Task: estimate the r²SCAN result for a substitutional P impurity at the S site (P_S) (next to 3 Mo) in MoTaSSe₃ in P3m1, No. 156 (sublattice concentration 1/6).
Answer: density of states N(E) averaged over approximately EF ± 0.4 eV 0.420 states/eV per atom

Task: estimate the HISS result for a substitutional In impurity at the Ag site (In_Ag) (site 6 of 6) in CuAg₂ in P3m1, No. 156 (sublattice concentration 1/24).
Answer: density of states N(E) averaged over approximately EF ± 0.4 eV 0.240 states/eV per atom

Task: estimate the HSE06 result for a substitutional As impurity at the Ge site (As_Ge) in ordered LaCuGe₀.₅Sn₀.₅ in P6̄m2, No. 187 (sublattice concentration 1/4).
Answer: density of states N(E) averaged over approximately EF ± 0.4 eV 0.401 states/eV per atom

Task: estimate the HSE06 result for a neutral Mo antisite on the vanadium site (Mo_V) (site 1 of 2) in MoReV₂S₈ in Pmm2, No. 25 (24-atom simulation cell).
Answer: density of states N(E) averaged over approximately EF ± 0.4 eV 0.153 states/eV per atom

Task: estimate the r²SCAN result for a substitutional vanadium impurity at the Ta site in Rh₃Nb₂Ta in P4/mmm, No. 123 (sublattice concentration 1/4).
Answer: density of states N(E) averaged over approximately EF ± 0.4 eV 0.806 states/eV per atom

Task: estimate the HISS result for a substitutional Ag impurity at the Pt site (Ag_Pt) (next to 6 Pt and 6 Rh) in Pt₅Rh₃ in I4/mmm, No. 139 (sublattice concentration 1/20).
Answer: density of states N(E) averaged over approximately EF ± 0.4 eV 1.016 states/eV per atom

Task: estimate the vdW-DF-C09 result for Pt substituting for Cu (site 3 of 5) in LaCu10In in Pmmm (1 in 20).
Answer: density of states N(E) averaged over approximately EF ± 0.4 eV 0.410 states/eV per atom

Q: What does r²SCAN give for a substitutional Si impurity at the Ga site (Si_Ga) in Ga₃La in P6₃/mmc, No. 194 (sublattice concentration 1/18)?
A: The density of states N(E) averaged over approximately EF ± 0.4 eV is 0.275 states/eV per atom.